Computed values

Task: estimate the r²SCAN result for chromium cobalt silicide (Cr$_{5}$CoSi$_{2}$) in P-4m2.
Answer: largest atomic magnetic moment 1.58 μB, magnetization 0.00 T, modulus of the electron spin polarization P(E$_{F}$) 0.00 % and E(lowest non-FM order) − E(FM) -22 meV per magnetic atom

Task: estimate the r2SCAN+rVV10 result for NaLi$_{2}$Co$_{4}$Ga$_{5}$ intermetallic in P4/nmm.
Answer: largest atomic magnetic moment 0.87 μB, magnetization 0.00 T and modulus of the electron spin polarization P(E$_{F}$) 0.00 %

Task: estimate the r²SCAN result for VFePt$_{2}$ intermetallic in Pmmn.
Answer: largest atomic magnetic moment 3.17 μB, magnetization 0.33 T and modulus of the electron spin polarization P(E$_{F}$) 3 %

Q: What does r2SCAN+U+rVV10 give for MnP4O11 in Cmme (remark: the magnetic order is undecided)?
A: The largest atomic magnetic moment is 4.23 μB, the magnetization is 0.24 T and the E(lowest non-FM order) − E(FM) is 0.0 meV per magnetic atom.

Q: What does r2SCAN+U give for barium manganese fluoride (BaMnF$_{4}$) in Cmc2$_{1}$?
A: The largest atomic magnetic moment is 4.20 μB, the magnetization is 0.00 T and the E(lowest non-FM order) − E(FM) is -15 meV per magnetic atom.
Experiment gives it an ordered moment of 4.8 μB (for Mn, neutron diffraction).

Task: estimate the r²SCAN result for Ni$_{3}$Pt$_{7}$ intermetallic in R-3m (remark: the magnetic order is undecided).
Answer: largest atomic magnetic moment 1.06 μB, magnetization 0.33 T, modulus of the electron spin polarization P(E$_{F}$) 25 % and E(lowest non-FM order) − E(FM) 0.0 meV per magnetic atom

Q: What does r2SCAN+U give for MnCuPO$_{4}$ in Cmcm?
A: The largest atomic magnetic moment is 4.29 μB, the magnetization is 0.00 T and the E(lowest non-FM order) − E(FM) is -13 meV per magnetic atom.

Task: estimate the r²SCAN result for V47CrGa15BC16 in Pm.
Answer: largest atomic magnetic moment 1.53 μB, magnetization 0.00 T and modulus of the electron spin polarization P(E$_{F}$) 5 %

Q: What does r2SCAN+U+rVV10 give for Cu$_{4}$GeO$_{6}$ in C2?
A: The largest atomic magnetic moment is 0.67 μB, the magnetization is 0.00 T and the E(lowest non-FM order) − E(FM) is -33 meV per magnetic atom.

Task: estimate the r²SCAN result for FeCo4As4 in I4/m.
Answer: largest atomic magnetic moment 3.17 μB, magnetization 0.70 T, modulus of the electron spin polarization P(E$_{F}$) 100 % and E(lowest non-FM order) − E(FM) 6 meV per magnetic atom

Task: estimate the r2SCANh result for V$_{16}$Zn$_{6}$GdNaO$_{48}$ in P1 (remark: the magnetic order is undecided).
Answer: largest atomic magnetic moment 6.86 μB and magnetization 0.09 T

Q: What does r²SCAN give for Sn3VMo3SbO16 in Cmm2?
A: The largest atomic magnetic moment is 1.23 μB, the magnetization is 0.00 T, the modulus of the electron spin polarization P(E$_{F}$) is 61 % and the E(lowest non-FM order) − E(FM) is -12 meV per magnetic atom.

Q: What does r²SCAN give for Dy$_{5}$WB$_{6}$O$_{18}$ in P-1 (remark: 4f moments left out; the magnetic order is undecided)?
A: The largest atomic magnetic moment is 1.52 μB, the magnetization is 0.10 T and the E(lowest non-FM order) − E(FM) is -0.3 meV per magnetic atom.

Task: estimate the r²SCAN result for Sr$_{3}$AcAl$_{8}$ intermetallic in Pmma (remark: the magnetic order is undecided).
Answer: largest atomic magnetic moment 0.14 μB, magnetization 0.03 T and modulus of the electron spin polarization P(E$_{F}$) 14 %

Q: What does r²SCAN give for Ta4Rh9Pt7 in P4/mmm (remark: the magnetic order is undecided)?
A: The largest atomic magnetic moment is 0.11 μB, the magnetization is 0.02 T, the modulus of the electron spin polarization P(E$_{F}$) is 1 % and the E(lowest non-FM order) − E(FM) is 0.0 meV per magnetic atom.

Q: What does HSEsol give for V$_{7}$TiMnAg$_{7}$O$_{8}$F$_{32}$ in P1 (remark: the magnetic order is undecided)?
A: The largest atomic magnetic moment is 4.24 μB and the magnetization is 0.08 T.

Q: What does HSE06 give for potassium hafnium vanadium oxide (KHf$_{3}$V$_{8}$O$_{24}$) in P1?
A: The largest atomic magnetic moment is 0.72 μB and the magnetization is 0.11 T.

Task: estimate the r²SCAN result for manganese iron silicide (MnFeSi) in P3m1 (remark: the magnetic order is undecided).
Answer: largest atomic magnetic moment 2.65 μB, magnetization 0.37 T and modulus of the electron spin polarization P(E$_{F}$) 99 %

Task: estimate the r2SCAN+U result for CaTi2O4 in Cmcm.
Answer: largest atomic magnetic moment 0.64 μB, magnetization 0.00 T and E(lowest non-FM order) − E(FM) -112 meV per magnetic atom

Q: What does r2SCAN+U give for ScMoO3 in R3c?
A: The largest atomic magnetic moment is 1.71 μB, the magnetization is 0.00 T and the E(lowest non-FM order) − E(FM) is -38 meV per magnetic atom.

Task: estimate the r²SCAN result for cobalt nickel germanide (Co$_{4}$Ni$_{5}$Ge) in Cmmm (remark: the magnetic order is undecided).
Answer: largest atomic magnetic moment 2.02 μB, magnetization 1.04 T, modulus of the electron spin polarization P(E$_{F}$) 64 % and E(lowest non-FM order) − E(FM) 0.0 meV per magnetic atom

Task: estimate the r2SCANh result for HfMnCu$_{6}$Sb$_{6}$F$_{42}$ in R-3 (remark: the magnetic order is undecided).
Answer: largest atomic magnetic moment 4.28 μB and magnetization 0.07 T

Q: What does r2SCAN+U+rVV10 give for Fe$_{7}$Ba$_{6}$O$_{16}$Cl in I-42d?
A: The largest atomic magnetic moment is 3.70 μB, the magnetization is 0.10 T and the E(lowest non-FM order) − E(FM) is -246 meV per magnetic atom.

Task: estimate the r2SCAN+rVV10 result for NbFeMnNiO$_{6}$ in R3.
Answer: largest atomic magnetic moment 3.92 μB, magnetization 0.22 T and E(lowest non-FM order) − E(FM) -186 meV per magnetic atom